Calculated properties

* bare Ir(111), N atom (in C6H18HfN3; bonded to 2 C and Hf, and to Ir of the surface; one of 2 alike) of the adsorbed product of the step Hf(NMe2)4 → Hf(NMe2)3* + NMe2*, coverage 0.98 per nm²: r2SCAN ΔSCF on r2SCAN+rVV10 geometries (remark: not checked against measurements; the product may have lower forms) vacuum-referenced N 1s binding-energy shift (work function of the adsorbate-free surface added) vs. N bonded to 2 C and Hf in gas-phase tetrakis(dimethylamino)hafnium 1.19 eV, N 1s core-electron binding-energy shift excluding final-state relaxation, relative to N coordinated by 2 C and Hf in gas-phase Hf(NMe₂)₄, once the work function of the surface without adsorbates is added 3.61 eV, final-state (screening) part of the N 1s shift (relative to N bonded to 2 C and Hf in gaseous Hf(NMe2)4, after adding the adsorbate-free surface's work function) -2.42 eV
* gaseous Ru(CO)5: PBE0-D3(BJ) dipole moment 0.00 D, E(HOMO) -7.12 eV, theoretical H-L gap 5.68 eV, zero-point vibrational energy 108.5 kJ/mol, standard molar entropy at 298 K 442 J/(mol K), calculated harmonic wavenumber of the strongest IR absorption band 2103 cm-1
* gaseous W(OH)2, name: dihydroxotungsten: B2GP-PLYP-D3(BJ)//ωB97X-D3(BJ) (remark: the singlet is spin-contaminated, so the true gap is probably about twice this; a ground state's spin is unsure) singlet energy relative to the triplet (without ZPE) 0.28 eV
* columnar-ordered La-substituted wurtzite AlN (La on 8.33% of cation sites, filled columns parallel to the c axis), stress-free, Al44La4N48 cell: HSE06 (remark: the same calculation in r2SCAN+rVV10 missed its lab check) ε∞ (E ⊥ c) 4.54, high-frequency relative permittivity ε_∞ along c 4.60
* amorphous In-Ga-Zn oxide (In:Ga:Zn = 5:1:3), nearest metal to an H on metal at interstitial H (charge -1): HSE06 ΔSCF on r2SCAN geometries (remark: not checked against measurements; a learned potential made the glass; without the cell's charged background, about 0.2 eV higher per unit of positive charge; some sites include a lasting rearrangement of the glass; most sites probably have a lower form) ΔE_B(Zn 2p) averaged over the 3 sites with a first coordination shell of 3 O and 1 H, measured from the mean Zn value in the film without defects -0.11 eV, ΔE_B(Zn 2p) averaged over the 4 sites with a first coordination shell of 4 O and 1 H, measured from the mean Zn value in the film without defects -0.19 eV
* Si–Cl bond scission by HF2⁻(aq) in the Si(SiH3)3–Cl cluster representing a halogen-etched Si surface, 3 further explicit waters, etchant at 1 mol/L, direct path with no adduct: DLPNO-CCSD(T)/CBS//B3LYP-D4 plus ωB97M-V/SMD solvation (remark: this method missed its lab check) G(reactant complex) − G(separated reactants) at 25 °C 24.8 kJ/mol, relative free energy of the product complex (PC) at 25 °C, with the sum of the isolated reactants set to zero -20.6 kJ/mol
* O-adsorbed Al(111) (θ = 3.6 O/nm², initially adsorbate-free surface), removal of one surface atom as AlO(g), 0.83 nm² cell: RPBE//r2SCAN+rVV10 (remark: not checked against measurements; an upper bound) removal energy at the easiest site found, with any ligands taken from the surface 5.35 eV
* aqueous cleavage of the Si-O bond of Si(OH)3-OCH3 (a cluster model of deposited SiO2) by HF2⁻, 3 further explicit waters, etchant at 1 mol/L, associative path: DLPNO-CCSD(T)/CBS//B3LYP-D4 plus ωB97M-V/SMD solvation (remark: this method missed its lab check) Gibbs energy of activation at 25 °C taken as the largest increase from the reactants or any preceding minimum 60.6 kJ/mol, log10(k_Eyring/s⁻¹) per bond at 25 °C with 1 mol/L etchant 2.2
* pair of neutral Se and I atoms in vacuum, lowest electronic state found, classical scattering by the repulsive part of the potential, I striking Se at rest, by laboratory energy: scalar-relativistic r2SCAN (remark: not checked against measurements) nuclear stopping power per unit atomic number density at 261 eV 640 eV Å², nuclear stopping power per unit atomic number density at 782 eV 1190 eV Å², nuclear stopping power per unit atomic number density at 2607 eV 2180 eV Å², nuclear stopping power per unit atomic number density at 7821 eV 3410 eV Å²
* monoclinic (P21/c) Hf0.5Zr0.5O2 with Ge on 6.25% of the cation sites, clamped to the polar phase's (001) plane at 0% biaxial strain, in its own lowest orientation, one quasi-random Hf15Zr15Ge2O64 cell: r2SCAN+rVV10 (remark: not checked against measurements) relative energy (polar Pca2_1 film = 0) -15.4 meV per formula unit
* dissociation of ReBr⁻ into Re and Br⁻ in the gas phase: ωB97M-V//ωB97X-D3(BJ) (remark: not checked against measurements) dissociation energy at 0 K 1.14 eV
* OH* dissociation to H* and O* on the Al-terminated Al3Ta(110) surface: rev-vdW-DF2 (remark: not checked against measurements) reaction energy with each species adsorbed separately -0.03 eV